HSE06 hybrid DFT run on germanium-I, Si–F complex (Si_{Ge}–Fᵢ), at the measured lattice, charge +1, C1 symmetry finished: d(Si–F) at the defect (64-atom host supercell, 1 k-point) = 1.684 Å
PBEsol at r2SCAN's lattice run on monoclinic zirconium(IV) oxide, Si–F complex (Si_{Zr}–Fᵢ), charge -1, C1 symmetry finished: Si–F bond length at the defect = 1.548 Å